{"compound": "WSSe", "space_group": "P-3m1", "method": "PET-OMat-S+D3(BJ) (machine-learned potential)", "volume [Å³ per atom]": 18.8}
{"compound": "Fe4CoNi2", "space_group": "R-3m", "method": "PET-OMat-S (machine-learned potential)", "elastic constant C44 [GPa]": 43.16}
{"compound": "SrCd", "space_group": "Pm-3m", "system": "potassium-for-strontium substitution, 1 in 16", "method": "PET-MAD-S 1.6 (machine-learned potential)", "substitution energy [eV]": 0.88}
{"compound": "SiGe5C6", "space_group": "P31m", "system": "boron-for-carbon substitution (site 2 of 3), 1 in 18", "method": "r²SCAN+rVV10", "theoretical widest gap near the Fermi level [eV]": 2.445, "theoretical gap between filled and empty levels [eV]": 0.000}
{"compound": "PdAu", "space_group": "R-3m", "system": "(11-20) surface, 5.6 Å film", "method": "PET-OMat-S (machine-learned potential)", "surface energy [J/m²]": 1.27}
{"compound": "BiSbSe2Te", "space_group": "R-3m", "method": "SevenNet-l3i5+D3(BJ) (machine-learned potential)", "lowest optical phonon at the zone centre (negative if imaginary) [cm⁻¹]": 22.31}
{"compound": "wurtzite AlP", "space_group": "P63mc", "system": "(11-20) surface, 9.6 Å film", "method": "PBEsol", "ionization potential [eV]": 5.81}
{"compound": "Fe2CoPd", "space_group": "P4/mmm", "system": "(110) surface, 7.6 Å film", "method": "revPBE", "remark": "doubtful: it includes the strain energy of another functional's geometry", "surface energy [J/m²]": 1.81}